Calculated properties

amorphous indium gallium oxide with an atomic In:Ga ratio of 2:1, O atom (bonded to 3 In and 1 Ga; to 2 In and 1 Ga without the defect; 2.74 Å from the defect) at an O vacancy holding one H (charge -1; as H on metal; the missing O was bonded to 2 In and 1 Ga; nearest metals In at 1.4 Å, In at 1.9 Å, Ga at 2.2 Å, In at 3.4 Å and In at 3.4 Å)
functional: LAK on r2SCAN geometries
remark: such values missed their lab check; a learned potential made the glass; metals trap two of the electrons, and in HSE06 such forms are almost never as stable as charge +1; the sign means little, as η is near 1
quadrupole coupling C_Q of ¹⁷O: 2.47 MHz

amorphous In-Ga-Zn-O (In:Ga:Zn = 4:2:3), O atom (bonded to 1 In, 1 Ga and 1 Zn at 1.80 to 2.08 Å), no defects, quench #2
functional: r2SCAN with semicore states
remark: such values missed their lab check; a learned potential made the glass
quadrupole coupling C_Q of ¹⁷O: 4.24 MHz

amorphous InGaZnO4 generated with a cooling rate of 270 K/ps, O atom (bonded to 1 Ga and 3 Zn; 3.25 Å from the defect) at interstitial H (charge +1; as a hydroxyl; nearest metals Zn at 2.2 Å, Ga at 2.4 Å, Zn at 2.6 Å, Zn at 2.7 Å and In at 2.7 Å)
functional: HSE06 on r2SCAN geometries
remark: such values missed their lab check; a learned potential made the glass
quadrupole coupling C_Q of ¹⁷O: -3.22 MHz

amorphous In-Ga-Zn-O (In:Ga:Zn = 2:2:1), O atom (bonded to 1 In and 2 Zn at 1.94 to 2.04 Å), no defects, quench #8
functional: r2SCAN meta-GGA
remark: such values missed their lab check; a learned potential made the glass
quadrupole coupling C_Q of ¹⁷O: 4.72 MHz
field-gradient asymmetry η: 0.58

amorphous In-Ga-Zn-O (In:Ga:Zn = 3:1:2), O atom (bonded to 4 In; 2.82 Å from the defect) at interstitial H (charge +1; as a hydroxyl; nearest metals Ga at 2.4 Å, In at 2.6 Å, In at 2.6 Å, Zn at 2.7 Å and In at 2.8 Å)
functional: HSE06 on r2SCAN geometries
remark: such values missed their lab check; a learned potential made the glass
quadrupole coupling C_Q of ¹⁷O: 2.89 MHz

amorphous-phase Ga2O3, O atom (bonded to 4 Ga; to 3 Ga without the defect; 3.78 Å from the defect) at interstitial H (charge -1; as a hydroxyl; nearest metals Ga at 2.2 Å, Ga at 2.7 Å, Ga at 3.0 Å, Ga at 3.2 Å and Ga at 3.3 Å)
functional: HSE06 on r2SCAN geometries
remark: such values missed their lab check; a learned potential made the glass; metals trap two of the electrons, and in HSE06 such forms are almost never as stable as charge +1; includes a lasting rearrangement of the glass
quadrupole coupling C_Q of ¹⁷O: 3.99 MHz

amorphous gallium zinc oxide with an atomic Ga:Zn ratio of 1:2, O atom (bonded to 2 Ga and 2 Zn; 2.93 Å from the defect) at an O vacancy holding one H (charge +1; as H on metal; the missing O was bonded to 2 Ga and 2 Zn; nearest metals Ga at 1.7 Å, Zn at 2.5 Å, Zn at 2.7 Å, Zn at 3.4 Å and Ga at 3.6 Å)
functional: r2SCAN meta-GGA
remark: such values missed their lab check; a learned potential made the glass; includes a lasting rearrangement of the glass
quadrupole coupling C_Q of ¹⁷O: 2.72 MHz
field-gradient asymmetry η: 0.85

amorphous In-Ga-Zn-O (In:Ga:Zn = 10:1:1), O atom (bonded to 4 In; 2.98 Å from the defect) at interstitial H (charge -1; as H on metal; nearest metals In at 1.9 Å, In at 2.2 Å, In at 2.6 Å, In at 3.2 Å and In at 3.3 Å)
functional: LAK on r2SCAN geometries
remark: such values missed their lab check; a learned potential made the glass; usually not the lowest form at this charge
quadrupole coupling C_Q of ¹⁷O: -1.53 MHz

amorphous In-Ga-Zn-O (In:Ga:Zn = 2:1:1), O atom (bonded to 1 In and 2 Zn; 3.75 Å from the defect) at interstitial H (charge -1; as a hydroxyl; nearest metals In at 2.5 Å, Zn at 2.5 Å, In at 2.6 Å, In at 2.6 Å and Zn at 2.7 Å)
functional: LAK on r2SCAN geometries
remark: such values missed their lab check; a learned potential made the glass; metals trap two of the electrons, and in HSE06 such forms are almost never as stable as charge +1
quadrupole coupling C_Q of ¹⁷O: 3.46 MHz

amorphous In-Ga-Zn oxide (In:Ga:Zn = 2:3:1), O atom (bonded to 2 In and 2 Ga; 2.73 Å from the defect) at interstitial H (charge -1; as H on metal; nearest metals In at 1.8 Å, In at 2.1 Å, Ga at 2.9 Å, In at 3.0 Å and Ga at 3.4 Å)
functional: LAK on r2SCAN geometries
remark: such values missed their lab check; a learned potential made the glass; usually not the lowest form at this charge
quadrupole coupling C_Q of ¹⁷O: -2.74 MHz

amorphous In-Zn oxide (In:Zn = 1:1), O atom (neighbours Zn at 2.05 Å (which has 4 O), Zn at 2.07 Å (4 O), In at 2.26 Å (6 O), In at 2.37 Å (6 O); 3.35 Å from the defect) at an O vacancy holding one H (charge -1; as H on metal; the missing O was bonded to 4 In; nearest metals In at 1.9 Å, In at 2.1 Å, In at 2.3 Å, In at 2.6 Å and Zn at 3.1 Å)
functional: LAK on r2SCAN geometries
remark: such values missed their lab check; a learned potential made the glass; it may ionize in a larger cell; metals trap two of the electrons, and in HSE06 such forms are almost never as stable as charge +1
quadrupole coupling C_Q of ¹⁷O: 2.83 MHz
field-gradient asymmetry η: 0.64

amorphous In-Ga-Zn-O (In:Ga:Zn = 2:1:2), O atom (bonded to 2 Ga and 2 Zn; 3.02 Å from the defect) at an O vacancy (charge 0; the missing O was bonded to 3 In and 1 Ga; nearest metals Ga at 1.6 Å, In at 1.9 Å, In at 2.4 Å, In at 2.4 Å and Ga at 3.5 Å)
functional: HSE06 on r2SCAN geometries
remark: such values missed their lab check; a learned potential made the glass
quadrupole coupling C_Q of ¹⁷O: 2.57 MHz

amorphous In-Ga-Zn-O (In:Ga:Zn = 5:1:3), O atom (bonded to 2 In, 1 Ga and 1 Zn at 1.89 to 2.12 Å), no defects, quench #3
functional: r2SCAN with semicore states
remark: such values missed their lab check; a learned potential made the glass; the sign means little, as η is near 1
quadrupole coupling C_Q of ¹⁷O: -2.51 MHz

amorphous In-Ga-Zn oxide (In:Ga:Zn = 1:1:4), O atom (bonded to 4 Zn; 3.55 Å from the defect) at an O vacancy (charge +2; the missing O was bonded to 2 Ga and 1 Zn; nearest metals Zn at 2.6 Å, Ga at 3.0 Å, Zn at 3.1 Å, Ga at 3.1 Å and In at 3.1 Å)
functional: HSE06 on r2SCAN geometries
remark: such values missed their lab check; a learned potential made the glass; includes a lasting rearrangement of the glass
quadrupole coupling C_Q of ¹⁷O: -2.18 MHz

amorphous In-Ga-Zn oxide (In:Ga:Zn = 4:1:1), O atom (bonded to 4 In; 3.40 Å from the defect) at interstitial H (charge +1; as a hydroxyl; nearest metals Ga at 2.5 Å, In at 2.5 Å, In at 2.5 Å, Zn at 2.7 Å and In at 3.3 Å)
functional: r2SCAN meta-GGA
remark: such values missed their lab check; a learned potential made the glass; the sign means little, as η is near 1
quadrupole coupling C_Q of ¹⁷O: -2.28 MHz
field-gradient asymmetry η: 0.95

amorphous In-Ga-Zn-O (In:Ga:Zn = 3:1:1), O atom (bonded to 3 In; 2.37 Å from the defect) at interstitial H (charge -1; as a hydroxyl; nearest metals Ga at 2.3 Å, In at 2.5 Å, In at 2.5 Å, In at 2.8 Å and Ga at 2.9 Å)
functional: LAK on r2SCAN geometries
remark: such values missed their lab check; a learned potential made the glass; it may ionize in a larger cell; metals trap two of the electrons, and in HSE06 such forms are almost never as stable as charge +1; includes a lasting rearrangement of the glass
quadrupole coupling C_Q of ¹⁷O: 5.30 MHz

amorphous In-Ga-Zn-O (In:Ga:Zn = 1:3:2), O atom (bonded to 1 In, 1 Ga and 1 Zn; to 1 In, 1 Ga and 2 Zn without the defect; 2.39 Å from the defect) at an O vacancy (charge +2; the missing O was bonded to 2 In, 1 Ga and 1 Zn; nearest metals In at 2.1 Å, Ga at 2.2 Å, Zn at 2.5 Å, Zn at 3.6 Å and In at 3.6 Å)
functional: HSE06 on r2SCAN geometries
remark: such values missed their lab check; a learned potential made the glass
quadrupole coupling C_Q of ¹⁷O: 5.29 MHz

amorphous In-Ga-Zn-O (In:Ga:Zn = 1:1:2), O atom (bonded to 1 In, 1 Ga and 2 Zn; 3.09 Å from the defect) at an O vacancy (charge 0; the missing O was bonded to 1 Ga and 2 Zn; nearest metals Ga at 1.5 Å, Zn at 1.6 Å, Zn at 2.0 Å, Zn at 3.5 Å and Zn at 3.6 Å)
functional: r2SCAN meta-GGA
remark: such values missed their lab check; a learned potential made the glass
quadrupole coupling C_Q of ¹⁷O: -2.91 MHz
field-gradient asymmetry η: 0.53

amorphous indium zinc oxide with an atomic In:Zn ratio of 1:5, O atom (bonded to 1 In and 3 Zn; 3.91 Å from the defect) at interstitial H (charge +1; as a hydroxyl; nearest metals Zn at 2.5 Å, Zn at 2.5 Å, Zn at 2.5 Å, Zn at 2.6 Å and Zn at 2.7 Å)
functional: HSE06 on r2SCAN geometries
remark: such values missed their lab check; a learned potential made the glass
quadrupole coupling C_Q of ¹⁷O: 2.91 MHz

amorphous gallium zinc oxide with an atomic Ga:Zn ratio of 1:1, O atom (bonded to 4 Zn; 3.29 Å from the defect) at an O vacancy holding one H (charge -1; as H on metal; the missing O was bonded to 2 Ga and 2 Zn; nearest metals Zn at 1.9 Å, Ga at 2.1 Å, Ga at 2.1 Å, Zn at 2.2 Å and Zn at 3.2 Å)
functional: HSE06 on r2SCAN geometries
remark: such values missed their lab check; a learned potential made the glass; metals trap two of the electrons, and in HSE06 such forms are almost never as stable as charge +1
quadrupole coupling C_Q of ¹⁷O: -1.56 MHz

amorphous indium gallium oxide with an atomic In:Ga ratio of 3:1, O atom (bonded to 4 In and 1 Ga; 2.63 Å from the defect) at interstitial H (charge -1; as H on metal; nearest metals Ga at 1.7 Å, In at 1.7 Å, Ga at 2.6 Å, In at 2.9 Å and In at 3.4 Å)
functional: r2SCAN meta-GGA
remark: such values missed their lab check; a learned potential made the glass; usually not the lowest form at this charge; includes a lasting rearrangement of the glass
quadrupole coupling C_Q of ¹⁷O: 1.85 MHz
field-gradient asymmetry η: 0.35